Computed values

We ran MS1 on Sr2Au6In in Fm-3m, no. 225 (remark: doubtful) and found that its N(E) within ~0.2 eV of EF is 0.237 states/eV per atom.

When CsLaSn2O6 in P4/mmm, no. 123 is calculated with DFT (r2SCAN), the calculated minimum vertical band gap is 2.061 eV.

In experiments on SiO2 (quartz, P3121), the band gap is 9.0 eV (approximate). When β-tridymite silicon dioxide is calculated with hybrid DFT (HSE06), the calculated VBM–CBM gap is 7.2 eV.

We ran GLLB-SC on SrPbH2O2ClBr in P3m1, no. 156 and found that its hole conductivity effective mass (directional harmonic mean) is 2.116 m0.

When BaHfBi2O8 in C2/m, no. 12 is calculated with r2SCAN0, the calculated minimum vertical band gap is 3.175 eV.

We ran rev-vdW-DF2 on Hf2PtS2Se4 in Cm, no. 8 ([001] axis strained uniaxially by -1%) and found that its CBM effective mass is 1.35 m0.

We ran EAM (force field) on Pt4Co2PdNi in Amm2, no. 38 and found that its cell volume per atom is 13 Å^3/atom.

We ran r2SCAN+rVV10 on Hf2ZrSnS8 in P2/m, no. 10 and found that its unit-cell parameter a is 5.911 Å, its unit-cell parameter b is 7.310 Å, its lattice parameter c is 6.326 Å, its calculated density is 5.002 g/cm^3, its mean nearest-neighbor separation is 2.546 Å and its lattice parameter β (conventional cell) is 90.12 degrees.